monoclinic Sc2CuSi2 in C2/m, #12 by r2SCAN, with independent particles -> film's extinction coefficient k at 193 nm 2.33, film's refractive index n at 193 nm 1.69
cubic TiV6Cr in Pm-3, #200 by r2SCAN, with independent particles -> film's extinction coefficient k at 193 nm 2.31, film's refractive index n at 193 nm 0.89